DFT results

Formula; System; Method; Remark; Segregation energy from the same defect in bulk Al3Sc (negative if bound) [eV]
diffusion of the Al self-interstitial along the coincidence interface of Al3Sc(111) with N-terminated TiN(111); matched at 1:4 surface cells, rotated by 0°, TiN strained by -3.4% and -3.4%; DFT-PBEsol; "the same calculation in r2SCAN missed its lab check; an idealized interface"; -0.59
diffusion of the interstitial H along the Σ5 (210)[001] symmetric tilt grain boundary in L12 Al3Sc; -; DFT-PBEsol; not checked against measurements; -0.45
diffusion of the Al vacancy along the metastable form of the coincidence interface of Al3Sc(111) with N-terminated wurtzite AlN(000-1); matched at 4:13 surface cells, rotated by 13.9°, AlN strained by 3.2% and 3.2%; DFT-r2SCAN; "this method missed its lab check; an idealized interface; the clean interface may be only metastable"; -1.17